Simulation summary

| Formula | Symmetry | System | Method | Remark | Result |
|---|---|---|---|---|---|
| ZrAg$_2$In | Fm$\bar{3}$m, No. 225 | neutral indium vacancy, 32 atoms per supercell | r2SCAN | - | mean outward shift of the defect site's first shell of neighbours -0.264 Å; largest shift of a host atom 0.264 Å |
| RbAuC$_2$ | P4/mmm, No. 123 | (110) slab, 6.3 Å slab | HSE12+SOC | doubtful: it includes the strain energy of another functional's geometry | surface energy 0.13 J/m² |
| Ba$_2$HfSe$_4$ | I4/mmm, No. 139 | (100) slab, 12.8 Å slab | HSE06 | - | ionization energy 4.88 eV |
| Os$_2$PO$_5$ | I4$_1$/amd, No. 141 | - | PBEsol | - | formation energy -0.92 eV per atom |
| FeIr$_2$Ni$_8$ | C2/m, No. 12 | (110) slab, 3.4 Å slab | r2SCAN | - | magnetic moment 1.12 μB per atom |
| In$_2$Al$_5$P$_4$Sb$_3$ | Cm, No. 8 | - | PBEsol+D3(BJ) | doubtful: it includes the strain energy of another functional's geometry | formation energy -0.18 eV per atom |
| Pd$_2$AuCu$_2$ | C2/m, No. 12 | (001) slab, 8.6 Å slab | HSE06 | - | density of states within about 0.2 eV of the Fermi level 0.255 states/eV per atom |
| KSbO$_3$ | Fd$\bar{3}$m, No. 227 | - | HSE06 | - | calculated widest gap near the Fermi level 3.059 eV; calculated gap between filled and empty levels 3.059 eV |